Ta₈W (I4/mmm, No. 139) by r²SCAN → calculated density 16.97 g/cm3, E_hull (compound itself excluded from the hull) 12 meV per atom, cohesive energy E_c 7.93 eV/atom, Fermi-level density of states 1.09 per eV per atom
Ho₄Ir₇Ge₆ (Im-3m, No. 229) by r²SCAN → calculated density 14.03 g/cm3, E_hull (compound itself excluded from the hull) -95 meV per atom, Fermi-level density of states 0.30 per eV per atom
Hf₃AlN (Cmcm, No. 63) by r²SCAN → calculated density 11.55 g/cm3, E_hull (compound itself excluded from the hull) -37 meV per atom, cohesive energy E_c 6.60 eV/atom, Fermi-level density of states 0.46 per eV per atom; vs expt.: Hf3AlN (phase not stated): density = 11.2 g/cm³ (ceramic)
Sr₄Nb₂₅O₄₀ (P2/m, No. 10) by r²SCAN → calculated density 6.22 g/cm3, E_hull (compound itself excluded from the hull) 26 meV per atom, cohesive energy E_c 6.75 eV/atom, Fermi-level density of states 0.16 per eV per atom